Q: What does r²SCAN ΔSCF on r²SCAN+rVV10 geometries give for a surface Ir atom (bonded to 9 Ir, and to Cl and Mo of the adsorbate; 0.1 Å above the adsorbate-free surface's top heavy atom) beside intact adsorbed MoOCl4 on pristine Ir(111) (surface concentration Γ = 0.98 nm⁻²) (remark: its lab check passed, but had no case like this; partly dissociated, with a bond stretched by over 18%; at best metastable, as a reacted form is lower)?
A: The Ir 4f7/2 core-electron binding energy (CEBE) from EF on a scale anchored to one measured line is 60.59 eV, the binding energy offset of the iridium 4f7/2 photoemission peak from the substrate's own peak is -0.22 eV, the initial-state contribution to the Ir 4f7/2 core-level shift relative to the substrate peak is -0.25 eV and the final-state term of ΔEB(Ir 4f7/2) relative to the substrate peak is 0.03 eV.